According to r²SCAN, interstitial H in amorphous In-Y oxide (In:Y = 5:1) (charge -1, with H bonded to In at 1.91 Å, In at 1.98 Å, and 2.41 Å from the nearest O) (remark: a learned potential made the glass; this method's wavenumbers just missed their lab check) has a highest harmonic vibrational frequency of H of 1252 cm⁻¹ and a net Bader charge of H of -0.47 e.

At the r²SCAN level, single hydrogen atom at an oxygen vacancy site in amorphous In-Sn-Zn oxide, cation ratio In:Sn:Zn = 1:1:1 (H bound to Sn/In at 1.85/2.01 Å, q = +1, no O closer to H than the one at 2.52 Å) (remark: a learned potential made the glass; this method's wavenumbers just missed their lab check) shows a highest harmonic vibrational frequency of H of 1606 cm⁻¹ and a net Bader charge of H of -0.50 e.